monoclinic Be₂HgZnSe₄ in Cm
functional: r²SCAN
lowest Γ-point phonon frequency excluding acoustic modes (imaginary reported as negative): 28.52 cm^-1
one-third of the trace of the high-frequency dielectric tensor: 6.848
directionally averaged long-wavelength refractive index: 2.617

V2Mn in I4/mmm
functional: PET-OMat-S (machine-learned potential)
lowest Γ-point phonon frequency excluding acoustic modes (imaginary reported as negative): 224.7 cm^-1

Sn$_{3}$ZrSe$_{8}$ in P2/m, monoclinic
functional: rVV10
lowest Γ-point phonon frequency excluding acoustic modes (imaginary reported as negative): 22.10 cm^-1

L12 Ir$_{3}$Ti in Pm$\bar{3}$m, cubic
functional: DFT-LDA
lowest Γ-point phonon frequency excluding acoustic modes (imaginary reported as negative): 135.5 cm^-1

Ag$_{4}$NaBr$_{5}$ in I4/mmm, tetragonal
functional: HSE
lowest Γ-point phonon frequency excluding acoustic modes (imaginary reported as negative): 21.74 cm^-1

YLa$_{3}$S$_{6}$ in P3m1, trigonal
functional: GGA-PBEsol
lowest Γ-point phonon frequency excluding acoustic modes (imaginary reported as negative): 58.64 cm^-1
one-third of the trace of the high-frequency dielectric tensor: 7.409
directionally averaged long-wavelength refractive index: 2.722
n$_{e}$ − n$_{o}$: -0.025

Sr$_{2}$H$_{4}$SeS$_{3}$ in Cm, monoclinic, under uniaxial strain of -2% in the [001] direction
functional: r2SCAN+D3(BJ)
lowest Γ-point phonon frequency excluding acoustic modes (imaginary reported as negative): 29.64 cm^-1

Mo$_{8}$W in I4/mmm, tetragonal
functional: EAM (force field)
lowest Γ-point phonon frequency excluding acoustic modes (imaginary reported as negative): 120.2 cm^-1

NbWRu6Si4 in I4/mmm, at 2 GPa
functional: GGA-PBEsol
lowest Γ-point phonon frequency excluding acoustic modes (imaginary reported as negative): 72.10 cm^-1

AlWTa$_{2}$ in P4/mmm, tetragonal
functional: PET-OMAD-S (machine-learned potential)
lowest Γ-point phonon frequency excluding acoustic modes (imaginary reported as negative): 121.1 cm^-1

In2GaAl2As5 in I-4m2
functional: r²SCAN
lowest Γ-point phonon frequency excluding acoustic modes (imaginary reported as negative): 49.77 cm^-1
mean κ$_{lat}$ (T = 300 K): 18.38 W m⁻¹ K⁻¹
300 K lattice thermal conductivity (LTC) transverse to the c axis: 21.94 W m⁻¹ K⁻¹
Tr(κ$_{L}$)/3 at room temperature with zero isotopic mass variance: 18.44 W m⁻¹ K⁻¹

CdNbI$_{4}$ in C2/m, monoclinic
functional: rVV10
lowest Γ-point phonon frequency excluding acoustic modes (imaginary reported as negative): 42.15 cm^-1

τ-MnAl in P4/mmm, +1% uniaxial strain along [100], other dimensions held
functional: GGA-PBEsol
lowest Γ-point phonon frequency excluding acoustic modes (imaginary reported as negative): 292.7 cm^-1

Cs$_{2}$SeN$_{2}$ in R$\bar{3}$m, rhombohedral
functional: BEEF-vdW
lowest Γ-point phonon frequency excluding acoustic modes (imaginary reported as negative): 56.44 cm^-1

ordered Si$_{0.5}$Ge$_{0.5}$ in P$\bar{6}$m2, hexagonal, sheared by +1.2% between the [0001] and [11$\bar{2}$0] axes
functional: GGA-PBEsol
lowest Γ-point phonon frequency excluding acoustic modes (imaginary reported as negative): 60.10 cm^-1

Pb3ZnS2Se2 in R3m
functional: SevenNet-0 (machine-learned potential)
lowest Γ-point phonon frequency excluding acoustic modes (imaginary reported as negative): -32.62 cm^-1